{"formula": "CrP2", "sg": "C2/m", "xc": "r2SCAN+rVV10", "spin polarization of the current (negative for minority spin) [%]": 0.0, "v_F (rms) [10⁵ m/s]": 3.43, "ħω_p (minimum over directions) [eV]": 1.50, "resistivity–mean free path product [10⁻¹⁶ Ω m²]": 37.0, "minimum ρλ over the transport axes [10⁻¹⁶ Ω m²]": 20.5, "(ρλ)_max (worst axis) [10⁻¹⁶ Ω m²]": 63.6}
{"formula": "Pb2TmSbO6", "sg": "R-3", "xc": "DFT-r2SCAN", "static dielectric constant ε_0": 107.3}
{"formula": "Bi(TeO3)F", "sg": "P2_1/c", "xc": "r2SCAN+D4", "remark": "without LO-TO splitting", "top zone-centre optical mode [cm⁻¹]": 752}
{"formula": "Li8SrSi", "sg": "R-3m", "xc": "DFT-r2SCAN", "highest zone-centre vibrational wavenumber excluding the longitudinal-optical (LO) shift [cm⁻¹]": 406, "min. optical phonon freq. [cm⁻¹]": 66, "vibrational frequency of strontium moving in phase with its own copies [cm⁻¹]": 64}